Simulation summary

Crystal	Symmetry	Case	Theory	Remark	Result
Ca3WO6	R-3	Nb on W's site, site 3b at 0 0 0.5	DD-RSH-CAM	-	E(0/+) - E$_{VBM}$ 2.29 eV; E$_{CBM}$ - E(0/+) 4.16 eV; E(-/0) - E$_{VBM}$ 2.31 eV; E$_{CBM}$ - E(-/0) 4.14 eV
LaPS$_{4}$	I4$_{1}$/acd, No. 142	hafnium substitutional on lanthanum, position 8a, x/a = 0, y/b = 0.25, z/c = 0.38	r2SCAN+rVV10 with HSE06 band edges	further charges may be stable	E(-/+) - E$_{VBM}$ 2.55 eV; E$_{CBM}$ - E(-/+) 0.99 eV
K$_{2}$AgSb$_{3}$O$_{9}$	Pn$\bar{3}$, No. 201	oxygen vacancy, 12f site at (0.61, 0.25, 0.25)	HSE06	further charges may be stable	E(+/2+) - E$_{VBM}$ 1.64 eV; E$_{CBM}$ - E(+/2+) 1.27 eV; E(0/+) - E$_{VBM}$ 1.76 eV; E$_{CBM}$ - E(0/+) 1.16 eV
TiSnO$_{3}$	P2$_{1}$/m, No. 11	fluorine substitutional on oxygen, 2e site (0.81, 0.25, 0.33)	r2SCAN+rVV10 with HSE06 band edges	-	E(0/+) - E$_{VBM}$ 2.18 eV; E$_{CBM}$ - E(0/+) 0.91 eV; E(-/0) - E$_{VBM}$ 2.66 eV; E$_{CBM}$ - E(-/0) 0.42 eV
BaHfN$_{2}$	P4/nmm, No. 129	sulfur substitutional on nitrogen, 2c site (0.25, 0.25, 0.68)	r2SCAN with HSE06 band edges	-	E(0/+) - E$_{VBM}$ 2.28 eV; E$_{CBM}$ - E(0/+) 0.01 eV
Ca3AlP3	Pnma	Nd on Ca's site, site 4c at 0.07 0.25 0.1	HSE06	4f levels left out	E(0/+) - E$_{VBM}$ 1.54 eV; E$_{CBM}$ - E(0/+) 0.02 eV
Cu2CdGeTe3S	Cm	Mg on Cu's site	r2SCAN+rVV10 with HSE06 band edges	-	E(0/+) - E$_{VBM}$ 0.74 eV; E$_{CBM}$ - E(0/+) 0.02 eV
Cu$_{4}$CdZnSn$_{2}$S$_{8}$	P$\bar{4}$2m, No. 111	aluminum substitutional on tin, 1c site (0, 0, 0.5)	r2SCAN with HSE06 band edges	-	E(-/0) - E$_{VBM}$ 0.06 eV; E$_{CBM}$ - E(-/0) 1.07 eV
InAlSb$_{2}$	I$\bar{4}$2d, No. 122	antimony antisite on the indium site	HSE06	further charges may be stable	E(+/2+) - E$_{VBM}$ 0.37 eV; E$_{CBM}$ - E(+/2+) 0.96 eV; E(0/+) - E$_{VBM}$ 0.75 eV; E$_{CBM}$ - E(0/+) 0.58 eV
BeGeN$_{2}$	Pna2$_{1}$, No. 33	beryllium vacancy	r2SCAN with HSE06 band edges	further charges may be stable	E(2+/3+) - E$_{VBM}$ 0.06 eV; E$_{CBM}$ - E(2+/3+) 4.97 eV; E(+/2+) - E$_{VBM}$ 0.51 eV; E$_{CBM}$ - E(+/2+) 4.52 eV; E(0/+) - E$_{VBM}$ 0.87 eV; E$_{CBM}$ - E(0/+) 4.16 eV
scheelite-type ScVO$_{4}$	-	hydrogen at an interstitial site	r2SCAN with HSE06 band edges	-	E(0/+) - E$_{VBM}$ 2.79 eV; E$_{CBM}$ - E(0/+) 1.19 eV
HgCd$_{3}$Te$_{4}$	P$\bar{4}$m2, No. 115	lithium substitutional on mercury	HSE06	further charges may be stable	E(-/+) - E$_{VBM}$ 0.04 eV; E$_{CBM}$ - E(-/+) 1.08 eV
α-Al$_{2}$O$_{3}$	-	hydrogen at an interstitial site adjacent to a titanium substitutional on aluminum	r2SCAN	-	E(+/2+) - E$_{VBM}$ 3.08 eV; E(0/+) - E$_{VBM}$ 2.98 eV; E(-/0) - E$_{VBM}$ 4.99 eV; E(2-/-) - E$_{VBM}$ 6.44 eV
ZnIn$_{2}$Te$_{3}$Se	P1, No. 1	tin substitutional on indium, position 1a, x/a = 0.24, y/b = 0.76, z/c = 0.48	r2SCAN+rVV10 with HSE06 band edges	-	E(0/+) - E$_{VBM}$ 1.06 eV; E$_{CBM}$ - E(0/+) 0.58 eV; E(-/0) - E$_{VBM}$ 1.22 eV; E$_{CBM}$ - E(-/0) 0.42 eV
Na$_{3}$DyCl$_{6}$	P2$_{1}$/c, No. 14	magnesium substitutional on dysprosium	DD-RSH-CAM	4f levels left out	E(-/+) - E$_{VBM}$ 2.37 eV; E$_{CBM}$ - E(-/+) 6.51 eV
Lu2ZrO5	Cmcm	F on O's site, site 8f at 0 0.05 0.62	r2SCAN with HSE06 band edges	-	E(0/+) - E$_{VBM}$ 4.80 eV; E$_{CBM}$ - E(0/+) 1.00 eV
beta-Si3N4	P63/m	B on Si's site next to C on Si's site	PBE0	-	E(0/+) - E$_{VBM}$ 0.97 eV; E(-/0) - E$_{VBM}$ 1.79 eV; E(2-/-) - E$_{VBM}$ 4.81 eV; E(3-/2-) - E$_{VBM}$ 5.18 eV
monoclinic HfO$_{2}$	-	silicon substitutional on hafnium	HSE06	some electrons of Si_Hf(-2) may be the host's own	E(2-/-) - E$_{VBM}$ 4.99 eV; E$_{CBM}$ - E(2-/-) 0.69 eV
BiTeO$_{4}$	C2, No. 5	chlorine substitutional on oxygen, 4c site (0.1, 0.3, 0.36)	HSE06	-	E(-/+) - E$_{VBM}$ 2.45 eV; E$_{CBM}$ - E(-/+) 1.29 eV
cristobalite-like GeSe$_{2}$	I$\bar{4}$2d, No. 122	fluorine substitutional on selenium	HSE06	-	E(0/+) - E$_{VBM}$ 1.09 eV; E$_{CBM}$ - E(0/+) 1.37 eV; E(-/0) - E$_{VBM}$ 1.28 eV; E$_{CBM}$ - E(-/0) 1.18 eV
KTaS$_{5}$	P2$_{1}$/c, No. 14	bromine substitutional on sulfur, 4e site (0.45, 0.08, 0.05)	r2SCAN with HSE06 band edges	-	E(0/+) - E$_{VBM}$ 1.29 eV; E$_{CBM}$ - E(0/+) 1.13 eV; E(-/0) - E$_{VBM}$ 1.52 eV; E$_{CBM}$ - E(-/0) 0.90 eV
BaAuSF	Cmme, No. 67	gold vacancy	DD-RSH-CAM	-	E(-/+) - E$_{VBM}$ 0.32 eV; E$_{CBM}$ - E(-/+) 2.82 eV
BaSrZn$_{2}$O$_{2}$Se$_{2}$	P3m1, No. 156	aluminum substitutional on zinc, 1c position, (x, y, z) = (2/3, 1/3, 0.77)	HSE06	-	E(0/+) - E$_{VBM}$ 3.11 eV; E$_{CBM}$ - E(0/+) 0.03 eV
wolframite-type GaTaO$_{4}$	-	magnesium substitutional on gallium	HSE06	-	E(-/+) - E$_{VBM}$ 0.88 eV; E$_{CBM}$ - E(-/+) 4.30 eV
BaSc2Si3O10	P21/m	N on O's site, site 4f at 0.46 0.14 0.17	DD-RSH-CAM	-	E(-/0) - E$_{VBM}$ 3.98 eV; E$_{CBM}$ - E(-/0) 4.80 eV
minrecordite (CaZn(CO$_{3}$)$_{2}$)	-	interstitial oxygen	r2SCAN with HSE06 band edges	-	E(0/+) - E$_{VBM}$ 0.87 eV; E$_{CBM}$ - E(0/+) 5.31 eV; E(-/0) - E$_{VBM}$ 2.71 eV; E$_{CBM}$ - E(-/0) 3.47 eV; E(2-/-) - E$_{VBM}$ 2.77 eV; E$_{CBM}$ - E(2-/-) 3.41 eV
Ag2CdSnS4	I-42m	Cd vacancy	HSE06	further charges may be stable	E(2-/0) - E$_{VBM}$ 0.62 eV; E$_{CBM}$ - E(2-/0) 0.69 eV
HgZn$_{3}$Se$_{4}$	Pmn2$_{1}$, No. 31	fluorine substitutional on selenium, on the 4b lattice site at 0.24, 0.66, 0.36	HSE06	-	E(-/+) - E$_{VBM}$ 1.38 eV; E$_{CBM}$ - E(-/+) 0.32 eV
β-Zn$_{2}$V$_{2}$O$_{7}$	C2/m, No. 12	oxygen vacancy, 2c site (0, 0, 0.5)	HSE06	further charges may be stable; The perfect crystal gains by a distortion that a defect or a carrier set off in another calculation, so it is probably unstable at 0 K, and these numbers are for the undistorted form	E(+/2+) - E$_{VBM}$ 3.31 eV; E$_{CBM}$ - E(+/2+) 0.27 eV
Zn$_{2}$SeS	P$\bar{4}$m2, No. 115	sulfur antisite on the zinc site	r2SCAN with HSE06 band edges	-	E(2-/-) - E$_{VBM}$ 1.81 eV; E$_{CBM}$ - E(2-/-) 0.95 eV
Cu2ZrTe3	C2/m	Cu vacancy, site 4i at 0.29 0 0.58	HSE06	-	E(-/0) - E$_{VBM}$ 0.02 eV; E$_{CBM}$ - E(-/0) 0.28 eV
zincblende InN	-	interstitial indium	HSE06	further charges may be stable	E(2+/3+) - E$_{VBM}$ 0.42 eV; E$_{CBM}$ - E(2+/3+) 0.05 eV; E(+/2+) - E$_{VBM}$ 0.45 eV; E$_{CBM}$ - E(+/2+) 0.02 eV; E(0/+) - E$_{VBM}$ 0.47 eV; E$_{CBM}$ - E(0/+) 0.00 eV